First-principles data

| crystal | symmetry | case | method | result |
|---|---|---|---|---|
| MnAuO3 | No. 11 | at 300 K | r2SCAN+U | κph ∥ a 15 W/m·K; κ_lat (b axis) 35 W/m·K; lattice thermal conductivity along [001] 21 W/m·K |
| SrGe2B2O8 | No. 62 | at 600 K | r2SCAN | κ_lat 2.0 W/m·K; lattice thermal conductivity κ_pure of isotopically pure material 2.0 W/m·K; polycrystalline lattice thermal conductivity (100 nm grain size) 1.7 W/m·K; lattice thermal diffusivity (D_lat) 0.66 mm²/s; heat capacity at constant volume (Cv) 3.00 MJ/(m³ K); heat-capacity-weighted anharmonic phonon linewidth as a percentage of frequency 4.3 |
| HfTeO5 | C2/c | at 600 K | r2SCAN | κ_lat 6.2 W/m·K; lattice thermal conductivity κ_pure of isotopically pure material 6.2 W/m·K; polycrystalline lattice thermal conductivity (100 nm grain size) 5.0 W/m·K; lattice thermal diffusivity (D_lat) 2.0 mm²/s; heat capacity at constant volume (Cv) 3.02 MJ/(m³ K); heat-capacity-weighted anharmonic phonon linewidth as a percentage of frequency 3.4 |
| CuIn3P2S2 | No. 115 | at 300 K | r2SCAN | κ_lat 8.0 W/m·K; lattice thermal conductivity κ_pure of isotopically pure material 8.0 W/m·K; polycrystalline lattice thermal conductivity (100 nm grain size) 3.7 W/m·K; lattice thermal diffusivity (D_lat) 5.0 mm²/s; heat capacity at constant volume (Cv) 1.61 MJ/(m³ K); heat-capacity-weighted anharmonic phonon linewidth as a percentage of frequency 1.7 |
| Ga7BN8 | No. 8 | at 600 K | r2SCAN | κph ∥ a 18 W/m·K; κ_lat (b axis) 19 W/m·K; lattice thermal conductivity along [001] 18 W/m·K |
| Sn3O4 | P42/mbc | at 600 K | r2SCAN | κ_lat 3.4 W/m·K; lattice thermal conductivity κ_pure of isotopically pure material 3.5 W/m·K; polycrystalline lattice thermal conductivity (100 nm grain size) 2.4 W/m·K; lattice thermal diffusivity (D_lat) 1.5 mm²/s; heat capacity at constant volume (Cv) 2.34 MJ/(m³ K); heat-capacity-weighted anharmonic phonon linewidth as a percentage of frequency 3.9 |
| YWN3 | No. 63 | at 300 K | r2SCAN | κ_lat 15 W/m·K; lattice thermal conductivity κ_pure of isotopically pure material 15 W/m·K; polycrystalline lattice thermal conductivity (100 nm grain size) 8.9 W/m·K; lattice thermal diffusivity (D_lat) 6.8 mm²/s; heat capacity at constant volume (Cv) 2.23 MJ/(m³ K); heat-capacity-weighted anharmonic phonon linewidth as a percentage of frequency 1.3 |
| AgReO4 | I41/a | at 300 K | r2SCAN | κ_lat 0.86 W/m·K; lattice thermal conductivity κ_pure of isotopically pure material 0.87 W/m·K; polycrystalline lattice thermal conductivity (100 nm grain size) 0.82 W/m·K; lattice thermal diffusivity (D_lat) 0.38 mm²/s; heat capacity at constant volume (Cv) 2.29 MJ/(m³ K); heat-capacity-weighted anharmonic phonon linewidth as a percentage of frequency 6.5 |
| Cd4Be3Si3O12S | No. 218 | at 600 K | r2SCAN | κ_lat 3.5 W/m·K; lattice thermal conductivity κ_pure of isotopically pure material 3.5 W/m·K; polycrystalline lattice thermal conductivity (100 nm grain size) 2.3 W/m·K; lattice thermal diffusivity (D_lat) 1.3 mm²/s; heat capacity at constant volume (Cv) 2.75 MJ/(m³ K); heat-capacity-weighted anharmonic phonon linewidth as a percentage of frequency 2.9 |
| Ba2TbNbO6 | No. 87 | at 300 K | r2SCAN | κ_lat 1.6 W/m·K; lattice thermal conductivity κ_pure of isotopically pure material 1.6 W/m·K; polycrystalline lattice thermal conductivity (100 nm grain size) 1.5 W/m·K; lattice thermal diffusivity (D_lat) 0.69 mm²/s; heat capacity at constant volume (Cv) 2.29 MJ/(m³ K); heat-capacity-weighted anharmonic phonon linewidth as a percentage of frequency 6.2 |
| Sr2CoO2Cl2 | No. 139 | at 600 K | r2SCAN+U | κ_lat 1.9 W/m·K; lattice thermal conductivity κ_pure of isotopically pure material 2.0 W/m·K; polycrystalline lattice thermal conductivity (100 nm grain size) 1.7 W/m·K; lattice thermal diffusivity (D_lat) 0.87 mm²/s; heat capacity at constant volume (Cv) 2.25 MJ/(m³ K); heat-capacity-weighted anharmonic phonon linewidth as a percentage of frequency 7.2 |
| BaMnAlF7 | C2/c | at 300 K | r2SCAN+U | κ_lat 1.0 W/m·K; lattice thermal conductivity κ_pure of isotopically pure material 1.0 W/m·K; polycrystalline lattice thermal conductivity (100 nm grain size) 0.94 W/m·K; lattice thermal diffusivity (D_lat) 0.38 mm²/s; heat capacity at constant volume (Cv) 2.67 MJ/(m³ K); heat-capacity-weighted anharmonic phonon linewidth as a percentage of frequency 6.5 |